Computed values

Formula & Symmetry & Case & experiment & Method & Remark & Result \\
\hline
cubic spinel cobalt ferrite & - & - & saturation moment per atom = 0.529 μB (inverse spinel, extrapolated to 0 K) & GGA-PBEsol & - & magnetic moment per atom 0.5 μ_B/atom \\
cubic CuOsCa2O6 & Fm-3m & - & - & rVV10 & - & cell volume per atom 12 Å³/atom \\
GeSiO4 & Fmmm & - & - & r2SCAN meta-GGA & doubtful & reciprocal of the direction-averaged inverse hole effective mass 1.739 m₀ \\
orthorhombic KAlHf2S5O & Amm2 & using the RbAlHf2S5O cell parameters & - & HSE06@PBE & - & computed band gap 2.1 eV \\
Co4GeTi & P-6m2 & at 10 GPa & - & GGA-PBE & - & density of states within about 0.2 eV of the Fermi energy 0.982 states/eV per atom \\
monoclinic CdSnO2 & P21/m & - & - & optB88-vdW & - & reciprocal of the direction-averaged inverse hole effective mass 0.948 m₀ \\
hexagonal Ba3SrNb2O9 & P63/mmc & +1.5% [1-100] uniaxial strain, lateral dimensions fixed & - & PET-OMat-S (machine-learned potential) & - & strain energy Es 1.744 meV per atom; uniaxial tensile stress (negative in compression) 2.091 GPa \\
demicheleite-(Br) (BiSBr) & Pnma & +3.6% uniaxial strain along [010] & - & PBE+D3(BJ) & doubtful & reciprocal of the direction-averaged inverse hole effective mass 1.344 m₀ \\
rhombohedral Bi3Se4 & R-3m & +1.6% strain applied along the [1-100] axis & unstrained Bi3Se4 (R-3m): a = 4.29, c = 41.1 Å & PBE+D3(BJ) & - & c 37.21 Å; ρ 7.919 g/cc; average nearest-neighbor distance ⟨dNN⟩ 2.908 Å; shortest Se–neighbor distance in the first coordination shell 2.862 Å; longest Se bond length in the first coordination shell 3.147 Å; average lateral strain -0.867 % \\
TaTiSi4 & F222 & - & - & r2SCAN meta-GGA & - & computed band gap 0.0 eV \\
tetragonal KInF4 (potassium tetrafluoroindate) & I-4m2 & - & - & GGA-PBE & - & cell volume per atom 18 Å³/atom \\
cubic CsI (caesium iodide) & Fm-3m & - & CsI (CsCl type, Pm-3m): longitudinal speed of sound = 2.225 km/s (286 K, Hill average of single-crystal elastic constants, ultrasonic pulse), transverse speed of sound = 1.276 km/s (286 K, Hill average from single-crystal constants, ultrasonic pulse); CsI (Pm-3m): Debye temperature = 115 K (from elastic constants) & PET-OMAD-S+D3(BJ) (machine-learned potential) & - & longitudinal acoustic velocity (polycrystalline average) 2.051 km s⁻¹; transverse acoustic velocity vT in polycrystalline form 1.000 km s⁻¹; θD from elastic constants 89.77 K \\